{"compound": "hydroxylated monoclinic HfO2(001), with 7.6 bridging OH per nm²", "system": "etch step *Hf + *OH + HI(g) → *Hf-I + H2O(g) (HI turning OH into H2O), simulation cell with a 1.06 nm² cross-section parallel to the surface", "method": "r2SCAN+rVV10", "hafnium-iodine distance in the transition-state geometry, for the bond that forms [angstrom]": 3.48, "oxygen-hydrogen distance in the transition-state geometry, for the bond that forms [angstrom]": 1.59, "I-H separation at the saddle point (bond broken in the reaction) [angstrom]": 1.72, "O–Hf distance at the saddle point, shorter of two bonds broken by the reaction [angstrom]": 2.20, "O–Hf distance at the saddle point, longer of two bonds broken by the reaction [angstrom]": 2.32, "lower bound on the imaginary frequency of the transition state [cm^-1]": 163}